ZnCd3Te4 [Cmmm]; LAK; DOS within ~0.2 eV of E_F 0.143 states/eV per atom
Mn2RuNbO6 [R3]; r2SCAN+rVV10 (remark: not the ground state; doubtful); DOS within ~0.2 eV of E_F 0.324 states/eV per atom; spin polarization ratio near the Fermi energy 100 %; maximum site-projected spin moment 4.415 μB
Ru2WTi [P4/mmm]; DFT-r2SCAN; DOS within ~0.2 eV of E_F 0.651 states/eV per atom; average band velocity magnitude at E_F 4.764 10⁵ m/s
hcp Nb; revPBE; DOS within ~0.2 eV of E_F 1.399 states/eV per atom; average band velocity magnitude at E_F 4.600 10⁵ m/s
SbIn2Bi3 [P-6m2], (10-10)-plane biaxial strain: +3%; DFT-PBE (remark: doubtful: the k-mesh, or the interpolation on it, may be too coarse); DOS within ~0.2 eV of E_F 0.615 states/eV per atom
MoP [P-6m2], ε_biax = -3% in the (0001) plane, all other strains zero; WC; DOS within ~0.2 eV of E_F 0.336 states/eV per atom; average band velocity magnitude at E_F 6.996 10⁵ m/s; energy difference ΔE with respect to the unstrained lattice 43.18 meV/atom; mean in-plane normal stress in the tension-positive convention -17.07 GPa
PdFeTiSi2 [I-4m2], at the lattice parameters of ZrFePdSi2; WC; DOS within ~0.2 eV of E_F 0.714 states/eV per atom
TaNb2B2 [P4/mbm], +4.5% biaxial strain in the (001) plane; DFT (LDA); DOS within ~0.2 eV of E_F 0.350 states/eV per atom
NaGe [Fd-3m]; DFT-PBEsol (remark: doubtful); DOS within ~0.2 eV of E_F 0.354 states/eV per atom
Ba3C [P63/mcm]; optB88-vdW; DOS within ~0.2 eV of E_F 0.906 states/eV per atom
CuZnS2 [P4/nmm], under 2 GPa pressure; rev-vdW-DF2; DOS within ~0.2 eV of E_F 0.393 states/eV per atom
MnCoNiPb [F-43m]; rVV10; DOS within ~0.2 eV of E_F 0.846 states/eV per atom; average band velocity magnitude at E_F 3.121 10⁵ m/s; spin polarization ratio near the Fermi energy -42.29 %; maximum site-projected spin moment 3.503 μB
SrCaRu2O6 [Imm2], +1.5% uniaxial strain along [100]; DFT-PBEsol; DOS within ~0.2 eV of E_F 0.541 states/eV per atom; spin polarization ratio near the Fermi energy -21.97 %; maximum site-projected spin moment 0.953 μB; energy difference ΔE with respect to the unstrained lattice 1.476 meV/atom; uniaxial stress (+ tensile, − compressive) 2.771 GPa
ZnCuPt2 [Fm-3m]; WC (remark: doubtful); DOS within ~0.2 eV of E_F 0.172 states/eV per atom
Mo4IrPt2Ag [Pmm2]; DFT (LDA); DOS within ~0.2 eV of E_F 0.682 states/eV per atom
Sn2PdAu5 [Pmm2]; DFT-PBEsol; DOS within ~0.2 eV of E_F 0.306 states/eV per atom
Mo3WN4 [P-3m1], under uniaxial strain of -2.25% in the [0001] direction; revPBE; DOS within ~0.2 eV of E_F 0.374 states/eV per atom
BiGaNi2 [Pmn21], (001)-plane biaxial strain: +1.6%; DFT-PBE; DOS within ~0.2 eV of E_F 0.597 states/eV per atom; energy difference ΔE with respect to the unstrained lattice 2.497 meV/atom; mean in-plane normal stress in the tension-positive convention 1.699 GPa
NbTiSi2 [Pmmm]; WC; DOS within ~0.2 eV of E_F 0.572 states/eV per atom; average band velocity magnitude at E_F 4.868 10⁵ m/s
rock-salt HfN [Fm-3m]; DFT-PBEsol; DOS within ~0.2 eV of E_F 0.301 states/eV per atom; average band velocity magnitude at E_F 10.95 10⁵ m/s
NiCoTiSi6 [P3m1], [0001]–[11-20] shear strain: +3%; DFT-PBE; DOS within ~0.2 eV of E_F 0.261 states/eV per atom; energy difference ΔE with respect to the unstrained lattice 3.884 meV/atom; τ 2.920 GPa
Pt4MgLi [P-6]; LAK; DOS within ~0.2 eV of E_F 0.426 states/eV per atom
body-centered cubic Ti, under 1.5 GPa pressure; DFT-r2SCAN; DOS within ~0.2 eV of E_F 2.172 states/eV per atom; average band velocity magnitude at E_F 3.081 10⁵ m/s
Ni2Ga3 [P-3m1]; LDA (VWN); DOS within ~0.2 eV of E_F 0.303 states/eV per atom
NbTi5 [Pmm2]; DFT-PBEsol; DOS within ~0.2 eV of E_F 1.198 states/eV per atom
CoSi [Pnma]; DFT-r2SCAN; DOS within ~0.2 eV of E_F 0.500 states/eV per atom
YHf2V [Pmm2]; LDA (VWN); DOS within ~0.2 eV of E_F 1.195 states/eV per atom; average band velocity magnitude at E_F 2.116 10⁵ m/s; spin polarization ratio near the Fermi energy 18.18 %; maximum site-projected spin moment 1.252 μB
Ni2LaP2 [I4/mmm], [110]–[001] shear strain: +3.6%; DFT-PBE; DOS within ~0.2 eV of E_F 0.392 states/eV per atom; energy difference ΔE with respect to the unstrained lattice 6.209 meV/atom; τ 3.552 GPa
Ag2H2PCl [Amm2]; PBE+D3(BJ); DOS within ~0.2 eV of E_F 0.069 states/eV per atom
Ag7Ni [Cmmm]; DFT-PBE; DOS within ~0.2 eV of E_F 0.380 states/eV per atom
AgIrMoW [Pmm2], under uniaxial strain of -1.6% in the [100] direction; DFT (LDA); DOS within ~0.2 eV of E_F 0.660 states/eV per atom; average band velocity magnitude at E_F 4.121 10⁵ m/s; uniaxial stress (+ tensile, − compressive) -7.474 GPa
Ge5Si2C [P3m1]; DFT (LDA); DOS within ~0.2 eV of E_F 0.079 states/eV per atom